Task: estimate the PBE0@PBE result for an atomically thin sheet of GaS.
Answer: calculated band gap Eg 3.9 eV